Computed values

Formula  Symmetry  Case  Theory  Calculated widest DOS gap near the Fermi level EF [eV]  Calculated E_gap (HOMO-LUMO) [eV]
ScGe2TaO8  I-4  neutral Ta-on-Ge antisite (site 1 of 2), 24-atom cell  r2SCAN+D3(BJ)-ATM  3.564  0.215
SrZrP2O8  P-1  -  LC-ωPBE  12.02  12.02